formula	system	method	remark	result
free-standing (011) slab of polar orthorhombic (Pca21) Hf0.5Zr0.5O2 with 8 cation layers	polar c axis, layer-by-layer Hf/Zr ordering, 4 adsorbed H2O per face per 37 Å² surface unit cell	r²SCAN+rVV10	not checked against measurements	spacing between cation layers 7 and 8 (counted from the polarization's positive face) 1.789 Å
Y-substituted wurtzite Al0.67Sc0.33N (8.33% cation-site substitution)	film orientation (0001), 0% biaxial strain, Al28Sc16Y4N48 simulation cell, one quasi-random structure	PBEsol	the same calculation in r2SCAN+rVV10 missed its lab check	electromechanical coupling kt² 25.4 %